We ran PW6B95-D3(BJ)//ωB97X-D3(BJ) on the gas-phase reaction MoO2Br2 + Si(OCH3)(OSiH3)3 → MoO(OSi(OSiH3)3)(CH3O)Br2 (second reactant: a molecular model of a methoxy group; surface modeled: silica) (remark: not checked against measurements) and found that its enthalpy of reaction at 298 K is -68.1 kJ/mol.
We ran HSE06 on Mn incorporated on the Ga sublattice in CuAu-ordered GaAlAs₂ (space group No. 115) (an ordered alloy) (remark: this method missed its lab check) and found that its q_max (stable charge states) is 0.00 e and its minimum stable charge q_min is -1 e.
We ran r²SCAN+rVV10//rev-vdW-DF2 on H2 adsorbed on Ru(0001) precovered with 1.9 dmpd per nm² (1.59 nm² cell, dmpd: 2,4-dimethylpentadienyl) (remark: the same calculation in rev-vdW-DF2 missed its lab check on clean surfaces; an adsorbed state may be short-lived; it may split as it lands; the clean surface's cell may differ in width) and found that its adsorption energy penalty vs. the clean surface (positive = weaker binding) is 0.36 eV.
When the initial uptake of HfCl4 after the inhibitor bis(dimethylamino)dimethylsilane (100 Pa; a full layer wherever it stays) on bare Co(0001) as against amorphous SiO₂ with 4.1 × 10¹⁴ OH/cm² (precursor at 10 Pa) is calculated with transition-state theory on optB88-vdW//r²SCAN+rVV10 (no better than guessing on published processes) (remark: r2SCAN+rVV10 missed its lab check on sticking probabilities; first steps on ideal surfaces, not a film's selectivity; one patch of a glass that a learned potential made; the limits are for a further step that takes 1 s or no time; the slab has a lower form; this approach missed its lab check on selectivity; uptake on Co(0001) may be too high; uptake on SiO2 is rough), the lower bound on log10(r_uptake on Co(0001) / r_uptake on SiO₂) at 350 °C is -1.2 and the log10(uptake rate on Co(0001) / uptake rate on SiO₂) at 350 °C, upper limit is 0.9.
We ran r²SCAN on an O atom (bonded to 1 In, 1 Ga and 2 Zn; 2.71 Å from the defect) at an O vacancy holding one H (charge +1; as H on metal; the missing O was bonded to 2 In and 2 Zn; nearest metals Zn at 1.7 Å, Zn at 2.0 Å, In at 2.1 Å, In at 3.0 Å and In at 3.5 Å) in amorphous InGaZnO4 (cooled at 270 K/ps) (remark: not checked against measurements; a learned potential made the glass; without the cell's charged background, about 0.2 eV higher per unit of positive charge; with the core hole its sign may differ) and found that its initial-state O 1s core-level binding energy shift relative to the O average in the defect-free film is 0.40 eV and its O 1s binding energy shift without final-state effects, relative to the same atom in the absence of the defect is 0.35 eV.
We ran LC-ωPBE-D3(BJ)/SMD//B3LYP-D4 on the wet-etch step in which H₃PO₄ in water breaks the Ge-O bond of the GeO₂ cluster model Ge(OH)F₂-OGe(OH)₃ (3 further explicit waters, etchant at 1 mol/L, associative path) (remark: this method missed its lab check; the change with temperature is unreliable) and found that its log10(k_Eyring/s⁻¹) per bond at 80 °C with 1 mol/L etchant is 7.6 and its log10(k_Eyring/s⁻¹) per bond at 160 °C with 1 mol/L etchant is 7.4.
When the band of the N-C stretch of CH2 bonded to C and N (mixed with the N-C stretch of CH3 bonded to N; skeletal bend at Hf bonded to two N and two O; 2 modes per cell) at the reacting site after the step O-H* + O-Hf(NEtMe)3* → (O)2Hf(NEtMe)2* + HNEtMe (earlier: Hf(NEtMe)4 binds at O-H and loses NEtMe as HNEtMe) on SiO₂ (amorphous, surface OH: 4.1 nm⁻²) (1.5 nm² cell) is calculated with PBEsol (remark: such values missed their lab check in r2SCAN+rVV10; one small patch, and a learned potential made the glass; the product may have lower forms), the intensity-weighted average harmonic wavenumber is 1160 1/cm.
We ran BEEF-vdW on rescaled rev-vdW-DF2 geometries on Mg substituting for one W atom at a depth of 5.1 Å in Si-terminated tetragonal WSi₂(112) (remark: the same calculation in rev-vdW-DF2 missed its lab check on pure metals) and found that its Mg-for-W substitution energy vs. solid magnesium and tungsten is 2.34 eV.
We ran HSE06-D3(BJ)//r²SCAN+rVV10 on the ligand transfer O* + SF4 → O-SF3* + F*, which hands F to a top Zr atom (originally bonded to 6 O) on m-ZrO₂(-111), clean surface (1.33 nm² cell) (remark: not checked against measurements) and found that its initial-state adsorption energy E_ads (negative values indicate binding) is -0.77 eV, its reaction energy with the separated reactants as the zero of energy is -1.86 eV and its reaction energy relative to the separated reactants, at the most favorable site found is -1.94 eV.
We ran PBEsol on randomly distributed Y_Al substitutional defects in orthorhombic YAl (space group No. 63) (6.2 per 100 lattice sites, or 12% of the Al sites) (remark: even the perfect host changes shape in PBEsol, so it may not keep this structure; a cell changed shape, which a film might not allow) and found that its shortest Al–Al distance is 2.58 angstrom, its smallest separation between any aluminum atom and its nearest yttrium neighbour is 2.87 angstrom and its shortest Y–Y distance is 3.07 angstrom.
When the gas-phase reaction AlMe2Cl(NCMe) → AlMe2Cl + MeCN (NCMe: acetonitrile) is calculated with PBE0-D3(BJ), the reactant Al-N distance to the leaving group is 2.034 angstrom, the Wiberg-Mayer bond order to the leaving group (total) is 0.42, the relaxed force constant of the dissociating bond is 92 N/m, the Bader charge of the leaving ligand in the reactant is 0.00 e and the electronic dissociation energy to unrelaxed fragments is 110 kJ/mol.
We ran LAK on r²SCAN geometries on an O atom (bonded to 3 In; 3.93 Å from the defect) at an O vacancy holding one H (charge +1; as H on metal; the missing O was bonded to 1 In, 1 Ga and 2 Zn; nearest metals Zn at 1.9 Å, Zn at 2.0 Å, Ga at 2.9 Å, Ga at 3.0 Å and In at 3.7 Å) in amorphous In-Ga-Zn oxide (In:Ga:Zn = 4:2:3) (remark: such values missed their lab check; a learned potential made the glass; includes a lasting rearrangement of the glass) and found that its C_Q(¹⁷O) is 5.69 MHz.
We ran rev-vdW-DF2 on I2 adsorbed on the clean Cu(111) surface (coverage 1.14 per nm², reacted: split into 2 × I (on Cu), 1 I-I bond opened) and found that its shortest I_ads–Cu_surf bond distance is 2.68 angstrom.
We ran r²SCAN+rVV10 on w-Al₀.₇₅Sc₀.₂₅N:Y with Y at 8.33% of cation sites ((0001) film at -3% biaxial strain, one quasi-random Al32Sc12Y4N48 cell, uniform polarization reversal through the layered hexagonal structure) and found that its ferroelectric polarization P_s along c, half of the total reversal 2P_s is 126.9 μC/cm2, its average anion displacement during polarization switching, measured against the cations is 1.244 angstrom and its effective anion charge averaged over the switching path is -2.91 e.
We ran CCSD(T) with measured sublimation enthalpies on the reaction 3 MoO2Br2(g) + 4 CO(g) → Mo(s) + 2 MoOBr3(g) + 4 CO2(g) and found that its enthalpy of reaction at 298 K is -2.24 eV.
We ran PBEsol + Boltzmann transport with a constant relaxation time on theta-Ni₂Si (r2SCAN structure) (remark: the same calculation in r2SCAN missed its lab check on Hall coefficients for a constant mean free path; the lattice has imaginary phonons at 295 K in one or more functionals) and found that its ordinary R_H at 295 K (H ∥ a, low-field limit, negative if electron-like) is 0.315 ×10⁻¹⁰ m³/C, its ordinary Hall coefficient R_0 in the low-field limit (T = 295 K, H ∥ c, negative for electrons) is 1.81 ×10⁻¹⁰ m³/C and its low-field ordinary Hall constant at 295 K, averaged over field directions (positive if hole-like) is 0.813 ×10⁻¹⁰ m³/C.